Calculated properties

We ran one-shot HSE06 on r²SCAN+rVV10 orbitals and geometries on an unsupported (101) nanosheet comprising 5 cationic layers of t-Hf₀.₅Zr₀.₅O₂ (P42/nmc) (indexed on a 3.6 × 3.6 × 5.2 Å cell, Hf and Zr in alternate planes, bare) (remark: not checked against measurements; the k-mesh can miss a band edge) and found that its E_vac − E_VBM averaged over both surfaces is 7.88 eV, its depth of the conduction band minimum below the vacuum level, averaged over both faces is 2.25 eV and its calculated Eg (counting any surface states) is 5.63 eV.

We ran one-shot HSE06 on r²SCAN+rVV10 orbitals and geometries on a freestanding ZrO₂ membrane with (001) faces and 6 cation layers, derived from the polar oIII polymorph (Pca2_1) (polar axis c, at -3% biaxial strain, with 1 × (OH⁻ added on the positive face and H⁺ added on the negative face) per 25 Å² cell) (remark: this method missed its lab check; sensitive to the arrangement of H; the k-mesh can miss a band edge) and found that its ionization energy (IE) from the bulk VBM at the face with positive polarization charge is 7.35 eV and its ionization energy from the bulk VBM at the negative polar surface is 8.09 eV.

When a free-standing (010) film of 2 cation layers cut from monoclinic (P21/c) HfO2 (bare) is calculated with r²SCAN+rVV10 (remark: the same calculation in HSE06 missed its lab check; it may have no barrier to the lower form; only metastable; the k-mesh can miss a band edge), the average bulk-referenced IP of the two surfaces is 7.41 eV.